DFT results

## orthorhombic AlGdO3
DFT-HSE06 results
frequency of the highest optical mode at Γ calculated with the HSE06 hybrid functional, neglecting LO–TO splitting: 747 cm⁻¹
Raman scattering efficiency of the strongest peak above 50 cm⁻¹ (HSE06): 33.6 10⁻⁹ per cm and steradian
total Raman scattering efficiency above 50 cm⁻¹ (HSE06, LO modes excluded): 151.2 10⁻⁹ per cm and steradian
fraction of the total integrated Raman intensity in the strongest peak (HSE06): 22 %

## orthorhombic lithium platinum rhodium oxide LiPtRhO4 (space group Imma, #74)
DFT-HSE06 results
frequency of the highest optical mode at Γ calculated with the HSE06 hybrid functional, neglecting LO–TO splitting: 619 cm⁻¹
maximum IR mode intensity calculated with HSE06: 1192 km/mol per formula unit
HSE06 total integrated infrared absorption intensity per unit volume: 47.58 km/mol per Å³
HSE06 IR intensity ratio I_max/ΣI: 32 %
HSE06 frequency of the most intense IR mode: 573 cm⁻¹

## AlAsTe (space group Pnma)
HSE06+D3 results
remark: relaxed again to a c axis 6% shorter than its try's
frequency of the highest optical mode at Γ calculated with the HSE06 hybrid functional, neglecting LO–TO splitting: 439 cm⁻¹
HSE06 IR intensity ratio I_max/ΣI: 39 %
maximum IR mode intensity calculated with HSE06: 275 km/mol per formula unit
HSE06 total integrated infrared absorption intensity per unit volume: 9.18 km/mol per Å³

## monoclinic copper zinc nickel oxide Cu2ZnNiO4 (space group C2/m, #12)
DFT-HSE06 results
frequency of the highest optical mode at Γ calculated with the HSE06 hybrid functional, neglecting LO–TO splitting: 616 cm⁻¹
maximum IR mode intensity calculated with HSE06: 1533 km/mol per formula unit
HSE06 total integrated infrared absorption intensity per unit volume: 56.65 km/mol per Å³
HSE06 IR intensity ratio I_max/ΣI: 35 %
HSE06 frequency of the most intense IR mode: 443 cm⁻¹

## orthorhombic osmium sulfide OsS2 (space group Pnnm, #58)
DFT-HSE06 results
frequency of the highest optical mode at Γ calculated with the HSE06 hybrid functional, neglecting LO–TO splitting: 517 cm⁻¹
maximum IR mode intensity calculated with HSE06: 362 km/mol per formula unit
HSE06 total integrated infrared absorption intensity per unit volume: 22.12 km/mol per Å³
HSE06 IR intensity ratio I_max/ΣI: 36 %

## orthorhombic cesium lead oxide Cs2PbO3 (space group Cmcm, #63)
HSE06+D3 results
frequency of the highest optical mode at Γ calculated with the HSE06 hybrid functional, neglecting LO–TO splitting: 618 cm⁻¹
HSE06 IR intensity ratio I_max/ΣI: 28 %
maximum IR mode intensity calculated with HSE06: 799 km/mol per formula unit
HSE06 total integrated infrared absorption intensity per unit volume: 21.95 km/mol per Å³
HSE06 frequency of the most intense IR mode: 392 cm⁻¹

## orthorhombic AgAsH2InPSr2 (space group Pmna, #53)
DFT-HSE06 results
frequency of the highest optical mode at Γ calculated with the HSE06 hybrid functional, neglecting LO–TO splitting: 941 cm⁻¹
maximum IR mode intensity calculated with HSE06: 5284 km/mol per formula unit
HSE06 total integrated infrared absorption intensity per unit volume: 79.10 km/mol per Å³
HSE06 IR intensity ratio I_max/ΣI: 42 %
HSE06 frequency of the most intense IR mode: 836 cm⁻¹

## orthorhombic barium praseodymium copper sulfide BaPrCuS3 (space group Cmcm, #63)
DFT-HSE06 results
frequency of the highest optical mode at Γ calculated with the HSE06 hybrid functional, neglecting LO–TO splitting: 308 cm⁻¹
maximum IR mode intensity calculated with HSE06: 741 km/mol per formula unit
HSE06 total integrated infrared absorption intensity per unit volume: 14.94 km/mol per Å³
HSE06 IR intensity ratio I_max/ΣI: 33 %
HSE06 frequency of the most intense IR mode: 175 cm⁻¹